First-principles data

HSE03 predicts that BaCF [#12] has a theoretical lowest direct band-gap energy E$_{dir}$ of 4.484 eV.
hybrid DFT (HSE06) predicts that Cd$_4$Rb$_3$CsO$_2$Se$_4$ [#1] has a theoretical lowest direct band-gap energy E$_{dir}$ of 2.424 eV.
hybrid DFT (HSE06) predicts that CoTaSi [#216] has a theoretical lowest direct band-gap energy E$_{dir}$ of 2.269 eV.
GLLB-SC gives In$_5$Br$_4$I [#12] a theoretical lowest direct band-gap energy E$_{dir}$ of 2.305 eV.
optPBE-vdW predicts that Sr3PbSn2O9 [P-3m1] has a theoretical lowest direct band-gap energy E$_{dir}$ of 0.701 eV.
TASK predicts that La$_2$MgGeO$_6$ [#148] (under biaxial strain of -3% in the (0001) plane, other dimensions fixed) has a theoretical lowest direct band-gap energy E$_{dir}$ of 5.907 eV.
DD-RSH-CAM predicts that CdNa$_4$As$_2$ [#166] has a theoretical lowest direct band-gap energy E$_{dir}$ of 1.549 eV.
hybrid DFT (HSE06) gives NaCs$_2$SbO$_4$ [#82] a theoretical lowest direct band-gap energy E$_{dir}$ of 4.501 eV.
hybrid DFT (HSE06) gives PbGe$_4$SiN$_8$ [#82] (-1.6% axial strain in the [001] direction) a theoretical lowest direct band-gap energy E$_{dir}$ of 2.896 eV, an energy relative to the unstrained structure of 1.553 meV/atom and a σ (uniaxial, tension positive) of -2.535 GPa.
B1WC gives Cu$_2$Mg$_2$Ba$_3$As$_4$ [#164] a theoretical lowest direct band-gap energy E$_{dir}$ of 1.309 eV.
DFT (r2SCAN) predicts that zinc telluride (ZnTe) [#136] (+3% shear, axes [110] and [001]) has a theoretical lowest direct band-gap energy E$_{dir}$ of 1.870 eV. Experimentally, unstrained ZnTe (F-43m) has a band gap of 2.3 eV (300 K).
DFT (r2SCAN) gives MgZnMo2N4 [P-3m1] (-3.6% uniaxial strain along [0001], other dimensions held) a theoretical lowest direct band-gap energy E$_{dir}$ of 2.071 eV.